Simulation summary

formula & case & theory & remark & nuclear quadrupole coupling constant C_Q of ¹⁷O [MHz] & η_Q \\
\hline
amorphous InGaZnO₄ generated with a cooling rate of 270 K/ps & O atom (bonded to 2 In and 1 Ga; 3.07 Å from the defect) at an O vacancy holding two H (charge 0; as two H on metals; the missing O was bonded to 2 In and 1 Ga; nearest metals Ga at 1.8 Å, In at 2.3 Å, Zn at 2.8 Å, In at 2.9 Å and Zn at 3.5 Å) & r²SCAN & such values missed their lab check; a learned potential made the glass; includes a lasting rearrangement of the glass & 5.72 & 0.24 \\